When GaInPd$_2$Ca [P4/nmm] is calculated with PET-OMat-S (machine-learned potential), the volume per atom is 21 Å³ per atom. When Mo$_2$CuZnO$_8$ [P$\bar{1}$] is calculated with MS0 (remark: doubtful: it includes the strain energy of another functional's geometry), the enthalpy of formation is -1.7 eV atom⁻¹. When the (10-10) surface of ZrAuIn [P-62m] (12.4 Å film) is calculated with HSE06, the density of states within about 0.2 eV of the Fermi energy is 0.575 states/eV per atom. When arsenic at the antimony position (site 1 of 3) in ordered InP$_{0.625}$Sb$_{0.375}$ [Pm] (1 in 6) is calculated with HSE06 (remark: doubtful: it includes the strain energy of another functional's geometry), the ΔE$_{sub}$ is -0.6 eV. When the (11$\bar{2}$0) face of SnCd$_2$S$_2$Se [P3m1] (4.0 Å film) is calculated with r2SCAN, the surface energy γ is 0.2 J/m². When In$_4$HgSb$_4$Te [Cm] is calculated with HSE06, the calculated band gap E$_g$ is 0.2 eV. When the (1 0 0) face of Al$_2$MgGeN$_4$ [I$\bar{4}$2m] (9.0 Å film) is calculated with PET-OMat-S (machine-learned potential), the surface energy γ is 3.3 J/m². We ran LDA on a (10$\bar{1}$0)-oriented film of Sn$_4$AuCo (about 8 Å thick ({211} on the underlying cubic axes), with Bi for the outermost Sn) (remark: doubtful: a label or description may not fit the structure that was computed) and found that its density of states within about 0.2 eV of the Fermi energy is 0.537 states/eV per atom. We ran PBEsol on Nb5W2 [I4/mmm] (remark: without LO-TO splitting) and found that its highest optical phonon frequency at Γ is 241 cm^-1. When the (0 1 0) face of IrWO$_4$ [Cmmm] (6.7 Å film) is calculated with PBEsol, the surface energy γ is 1.2 J/m². We ran MACE-MPA-0 (machine-learned potential) on PtPdFe$_2$Ti$_4$Sb$_4$ [I$\bar{4}$] and found that its enthalpy of formation is -0.6 eV atom⁻¹. We ran r2SCAN on neutral vanadium on the germanium site in AlV$_6$Ge [Pm$\bar{3}$] (32-atom cell) and found that its average nearest-neighbor outward relaxation at the defect site is -0.017 Å and its maximum host-atom displacement Δr$_{max}$ is 0.025 Å. We ran HSE06 on CdCu$_2$SiTe$_3$S [Pc] and found that its volume per atom is 26 Å³ per atom. When Ti substituting for Hf in cotunnite HfO2 [Pnma] (1 in 16) is calculated with r2SCAN (remark: doubtful), the ΔE$_{sub}$ is 2.0 eV. We ran r2SCAN on a neutral platinum vacancy (next to 4 Cr and 8 Pt) in Pt$_6$CrY [P4/mmm] (32-atom cell) and found that its density of states within about 0.4 eV of the Fermi energy is 0.883 states/eV per atom, its near-E$_F$ spin polarization is 36.10 % and its largest local spin magnetic moment μ$_{spin}$ is 3.224 μ_B. We ran r2SCAN on ZrAg$_3$NaSeS$_3$ [R3m] and found that its volume per atom is 26 Å³ per atom. When PdRbCsH$_4$ [I$\bar{4}$m2] is calculated with RPA@r2SCAN, the enthalpy of formation is -0.3 eV atom⁻¹. We ran r2SCAN on the (1 1 0) face of ZnPdLa$_2$ [P2$_1$/m] (10.6 Å film) and found that its density of states within about 0.2 eV of the Fermi energy is 1.019 states/eV per atom. We ran r2SCAN on the (010) surface of La2AlSi [P21/m] (12.2 Å film) and found that its surface energy γ is 1.0 J/m². We ran vdW-DF-C09 on Sc substituting for Ca in Ca2Ti3O8 [C2/m] (1 in 8) (remark: doubtful) and found that its total magnetization of the cell is 0.069 μ_B and its largest local spin magnetic moment μ$_{spin}$ is 0.006 μ_B. We ran r2SCAN on the (11$\bar{2}$0) face of NiAgS$_2$ [P6$_3$/mmc] (5.0 Å film) and found that its calculated band gap E$_g$ is 0.0 eV. We ran r2SCAN on the (0 1 0) face of La$_6$PAs$_5$ [C2/m] (19.4 Å film) and found that its surface energy γ is 1.2 J/m². We ran PBEsol on Ni substituting for Fe in Ru3FeGa2 [P4/mmm] (1 in 4) and found that its density of states within about 0.4 eV of the Fermi energy is 0.823 states/eV per atom, its near-E$_F$ spin polarization is 6.13 %, its total magnetization of the cell is 2.693 μ_B and its largest local spin magnetic moment μ$_{spin}$ is 2.404 μ_B. When the (1 1 0) face of Ru$_3$Nb$_5$ [P4/mmm] (11.2 Å film) is calculated with r2SCAN, the density of states within about 0.2 eV of the Fermi energy is 0.906 states/eV per atom.